Calculated properties

Calculations on monoclinic C₂₆H₃₉Cl₂N₂O₄Y (C2) with r2SCAN+rVV10 yield an effective electron mass at 17° to the [10−1] direction of 40 m_0. Calculations on La2MgRuO6 (R-3) with r2SCAN+SOC yield a magnetic anisotropy energy density of -5.35 MJ/m³, a magnetic anisotropy energy (MAE) of -4.1 meV per magnetic atom and a total spin magnetisation (μ₀M_spin) of 0.19 T. With r2SCAN, we obtain for Ca2Cu3GaGe4 (P-4m2) a density of states at the Fermi level of 0.22 per eV per atom. Calculations on SrGdCuTeSe2 (Cmcm) with r2SCAN+rVV10 yield an energy separation to the next valence band of the same spin of 0.09 eV. Calculations on monoclinic Pd₆AgZn (C2/m) with r2SCAN yield a Bader volume averaged over Pd sites of 15.6 Å^3, a Bader volume averaged over Ag sites of 14.9 Å^3 and a Bader volume averaged over Zn sites of 11.2 Å^3. Calculations on monoclinic LaMgRu (C2/m) with r2SCAN yield an absorptive part of the interband relative permittivity at 0.5 eV of 47, an absorptive part of the interband relative permittivity at 0.75 eV of 35, an absorptive part of the interband relative permittivity at 1 eV of 33, an absorptive part of the interband relative permittivity at 1.25 eV of 30, an absorptive part of the interband relative permittivity at 1.5 eV of 29 and an absorptive part of the interband relative permittivity at 2 eV of 21. Calculations on tetragonal Ca₂IrAgC (P4/mmm) with r2SCAN yield a density of states at the Fermi level of 0.32 per eV per atom. Calculations on tetragonal UCuP₂ (I4/mmm) with r2SCAN yield a Bader volume averaged over U sites of 19.1 Å^3, a Bader volume averaged over Cu sites of 11.6 Å^3 and a Bader volume averaged over P sites of 18.7 Å^3. With r2SCAN+rVV10, we obtain for orthorhombic Ag₂Te₃ (Immm) a mass per unit volume of 7.04 g/cm^3. With r2SCAN+rVV10, we obtain for monoclinic La₄BiSbS₂ (P2/m) an electric field gradient V_zz at Bi of 3.29 ×10²¹ V/m², a (V_xx − V_yy)/V_zz at the Bi site of 0.09, an absolute value of eQV_zz/h at the bismuth nucleus of 33.6 MHz, a maximum bismuth nuclear quadrupole resonance (NQR) frequency of 5.60 MHz, an electric field gradient V_zz at Sb of 1.65 ×10²¹ V/m² and a (V_xx − V_yy)/V_zz at the Sb site of 0.13. With r2SCAN, we obtain for tetragonal La₂In₃ (P4/mbm) a density of states at the Fermi level of 0.64 per eV per atom. With r2SCAN, we obtain for Mg4AgGa (C2/m) an absorptive part of the interband relative permittivity at 3 eV of 5.2 and an absorptive part of the interband relative permittivity at 5 eV of 1.2.